Simulation summary

Fe5Co3Ni2 in Cmmm, biaxial ε∥ = +2%, (001) plane / GGA-PBEsol / density of states within about 0.2 eV of the Fermi level 1.030 states/eV per atom / spin polarisation near the Fermi level -57.00 % / largest spin moment on one atom 2.580 μB / energy relative to the unstrained cell -0.127 meV/atom / mean in-plane stress, positive in tension -0.017 GPa
PtNiSi2 in Pmn2_1 / r²SCAN / density of states within about 0.2 eV of the Fermi level 0.256 states/eV per atom
Sn5Sb in Cm, +2.25% shear strain between [010] and [100] / GGA-PBE / density of states within about 0.2 eV of the Fermi level 0.519 states/eV per atom / energy relative to the unstrained cell 0.960 meV/atom / shear stress 0.424 GPa
Li3Ti2Ir3B in R3m, on the lattice of Li3Zr2Ir3B / DFT-LDA / density of states within about 0.2 eV of the Fermi level 0.719 states/eV per atom / largest spin moment on one atom 0.003 μB
CrTiCN in P4/mmm / GGA-PBE (remark: not the ground state) / density of states within about 0.2 eV of the Fermi level 0.516 states/eV per atom / mean Fermi velocity 3.206 10⁵ m/s / spin polarisation near the Fermi level 53.87 % / largest spin moment on one atom 2.399 μB
hexagonal molybdenum monophosphide, (10-10) biaxial strain, ε∥ = -3%, ε⊥ = 0 / GGA-PBEsol / density of states within about 0.2 eV of the Fermi level 0.384 states/eV per atom / mean Fermi velocity 6.311 10⁵ m/s
CoPd3 in P6_3/mmc / r²SCAN / density of states within about 0.2 eV of the Fermi level 1.062 states/eV per atom / spin polarisation near the Fermi level -74.65 % / largest spin moment on one atom 2.300 μB [experiment: CoPd3 (phase not stated): ordered moment = 1.92 μB (for Co, neutron diffraction)]
D022 VNi3, at 4 GPa / GGA-PBE / density of states within about 0.2 eV of the Fermi level 0.682 states/eV per atom / mean Fermi velocity 2.679 10⁵ m/s / Drude plasma energy (mean over directions) 3.796 eV / Drude plasma energy (in the basal plane) 3.853 eV / Drude plasma energy (along c) 3.679 eV / resistivity times mean free path, ρλ (mean over directions) 11.88 10⁻¹⁶ Ω m²
Ag7In3 in P3m1, biaxial ε∥ = -0.75%, (0001) plane / PBE+D3(BJ)+SOC / density of states within about 0.2 eV of the Fermi level 0.328 states/eV per atom
Mn2CuAl in Pmmm / r2SCAN+rVV10 / density of states within about 0.2 eV of the Fermi level 0.609 states/eV per atom / mean Fermi velocity 3.734 10⁵ m/s / spin polarisation near the Fermi level -53.06 % / largest spin moment on one atom 3.258 μB
hexagonal tungsten monocarbide, in the unit cell of WN / revPBE / density of states within about 0.2 eV of the Fermi level 0.127 states/eV per atom
bcc elemental iron / LAK / density of states within about 0.2 eV of the Fermi level 0.589 states/eV per atom / mean Fermi velocity 5.181 10⁵ m/s / spin polarisation near the Fermi level -65.12 % / largest spin moment on one atom 2.658 μB [experiment: ordered moment = 2.22 μB (bcc, for Fe, polarised neutron diffraction)]
Pt4NiSi5 in P3m1 / GGA-PBE / density of states within about 0.2 eV of the Fermi level 0.370 states/eV per atom
CuIr3Ni2 in P3m1 / r²SCAN / density of states within about 0.2 eV of the Fermi level 0.860 states/eV per atom / spin polarisation near the Fermi level -9.59 % / largest spin moment on one atom 0.925 μB
WSiC2 in P3m1, -0.5% biaxial strain in the (0001) plane / DFT-LDA (remark: doubtful: the average over energy may be far from the value at the Fermi level itself, and can even change the other way) / density of states within about 0.2 eV of the Fermi level 0.325 states/eV per atom
TiTa2Nb2Ru5 in P4/mmm, at 7.5 GPa / GGA-PBEsol / density of states within about 0.2 eV of the Fermi level 0.886 states/eV per atom
W4CS in I-4m2 / GGA-PBEsol / density of states within about 0.2 eV of the Fermi level 0.593 states/eV per atom
cobalt monogermanide (CoGe) in R-3m, biaxial ε∥ = -0.5%, (11-20) plane / rev-vdW-DF2 / density of states within about 0.2 eV of the Fermi level 0.834 states/eV per atom / mean Fermi velocity 3.432 10⁵ m/s / spin polarisation near the Fermi level -14.87 % / largest spin moment on one atom 0.172 μB
Pt3Ni3GeSi2 in I-4m2, biaxial ε∥ = -0.75%, (001) plane / GGA-PBEsol / density of states within about 0.2 eV of the Fermi level 0.310 states/eV per atom / energy relative to the unstrained cell 1.409 meV/atom / mean in-plane stress, positive in tension -2.061 GPa
LuCuSn in P6_3mc, biaxial ε∥ = +0.8%, (10-10) plane / vdW-DF-C09 / density of states within about 0.2 eV of the Fermi level 0.154 states/eV per atom / energy relative to the unstrained cell 1.298 meV/atom / mean in-plane stress, positive in tension 1.288 GPa
molybdenum monocarbide (MoC) in P6_3/mmc, at 10 GPa / GGA-PBE / density of states within about 0.2 eV of the Fermi level 0.377 states/eV per atom / mean Fermi velocity 3.600 10⁵ m/s
In2AsSb in C222, uniaxially strained by -0.5% along [100] / DFT-LDA / density of states within about 0.2 eV of the Fermi level 0.390 states/eV per atom / energy relative to the unstrained cell 0.119 meV/atom / uniaxial stress, positive in tension -0.334 GPa
BaNi2PbSi in I4mm / GGA-PBE / density of states within about 0.2 eV of the Fermi level 0.660 states/eV per atom
TaHfC2 in P-6m2 / GGA-PBE / density of states within about 0.2 eV of the Fermi level 0.286 states/eV per atom / mean Fermi velocity 6.078 10⁵ m/s
AgCu2Al in R-3m / GGA-PBE / density of states within about 0.2 eV of the Fermi level 0.279 states/eV per atom
InBSb2 in P3m1, at 6 GPa / WC / density of states within about 0.2 eV of the Fermi level 0.449 states/eV per atom / mean Fermi velocity 7.736 10⁵ m/s
FePtNi6 in P4/mmm / DFT-LDA / density of states within about 0.2 eV of the Fermi level 1.345 states/eV per atom / spin polarisation near the Fermi level -53.47 % / largest spin moment on one atom 2.703 μB
VNbO4 in Cmmm / r²SCAN / density of states within about 0.2 eV of the Fermi level 0.405 states/eV per atom / spin polarisation near the Fermi level 82.25 % / largest spin moment on one atom 1.635 μB
rock-salt indium mononitride in Fm-3m / GGA-PBE (remark: doubtful) / density of states within about 0.2 eV of the Fermi level 0.015 states/eV per atom
ZrNiSi4 in R-3m / GGA-PBE / density of states within about 0.2 eV of the Fermi level 0.267 states/eV per atom
CdSn3O4 in Pmm2, at 3 GPa / r2SCAN+rVV10 (remark: doubtful) / density of states within about 0.2 eV of the Fermi level 0.084 states/eV per atom
TaNb3Se6 in Pm, -1% biaxial strain in the (001) plane / PW91+SOC / density of states within about 0.2 eV of the Fermi level 0.416 states/eV per atom